1. tetragonal InPd₆Mg (space group P4/mmm, tetragonal): PET-OMAD-S (machine-learned potential) polycrystalline shear modulus in the Voigt-Reuss-Hill approximation 40.37 GPa, VRH Young's modulus 111.2 GPa, elastic tensor component C11 172.5 GPa, elastic tensor component C12 137.9 GPa, elastic tensor component C13 140.9 GPa, elastic tensor component C33 170.8 GPa
2. cubic Xe (space group Fm3̄m, cubic), at a pressure of 4 GPa: CHGNet 0.3.0+D3(BJ) (machine-learned potential) polycrystalline shear modulus in the Voigt-Reuss-Hill approximation 4.35 GPa, VRH Young's modulus 12.58 GPa, elastic tensor component C11 41.46 GPa, elastic tensor component C12 37.85 GPa, elastic tensor component C44 7.73 GPa, VRH Poisson's ratio 0.446
3. orthorhombic NiNbSi (space group Imma, orthorhombic): SevenNet-0 (machine-learned potential) polycrystalline shear modulus in the Voigt-Reuss-Hill approximation 66.89 GPa, VRH Young's modulus 181.1 GPa, E − E(Pnma) 110.3 meV atom⁻¹, VRH Poisson's ratio 0.354, v_L (polycrystal) 6.282 km/s, transverse sound velocity v_t of the polycrystalline aggregate 2.988 km/s
4. tetragonal Ga₅Ni₂Pt₂Ru (space group P4mm, tetragonal): PET-OMat-S (machine-learned potential) polycrystalline shear modulus in the Voigt-Reuss-Hill approximation 39.34 GPa, VRH Young's modulus 109.1 GPa, elastic tensor component C11 184.9 GPa, elastic tensor component C12 138.8 GPa, elastic tensor component C13 144.3 GPa, elastic tensor component C33 222.9 GPa
5. tetragonal InScB₂N₄ (space group P4/mmm, tetragonal): PET-MAD-S 1.6 (machine-learned potential) polycrystalline shear modulus in the Voigt-Reuss-Hill approximation 125.1 GPa, VRH Young's modulus 312.5 GPa, elastic tensor component C11 334.6 GPa, elastic tensor component C12 138.2 GPa, elastic tensor component C13 143.3 GPa, elastic tensor component C33 345.5 GPa
6. trigonal Pt₇Rh₂ (space group P3̄1m, trigonal): SevenNet-0 (machine-learned potential) polycrystalline shear modulus in the Voigt-Reuss-Hill approximation 51.54 GPa, VRH Young's modulus 144.3 GPa, elastic tensor component C11 339.3 GPa, elastic tensor component C12 208.4 GPa, elastic tensor component C13 181.2 GPa, elastic tensor component C33 347.6 GPa
7. triclinic BiBaSe₃ (space group P1̄, triclinic): MACE-MPA-0 (machine-learned potential) polycrystalline shear modulus in the Voigt-Reuss-Hill approximation 13.70 GPa, VRH Young's modulus 36.82 GPa, VRH Poisson's ratio 0.344, v_L (polycrystal) 3.124 km/s, transverse sound velocity v_t of the polycrystalline aggregate 1.525 km/s, Debye temperature (elastic) 159.2 K
8. RbCuC2 (space group P42/mmc): SevenNet-0 (machine-learned potential) polycrystalline shear modulus in the Voigt-Reuss-Hill approximation 15.16 GPa, VRH Young's modulus 38.94 GPa, elastic tensor component C11 168.4 GPa, elastic tensor component C12 -1.41 GPa, elastic tensor component C13 5.45 GPa, elastic tensor component C33 20.81 GPa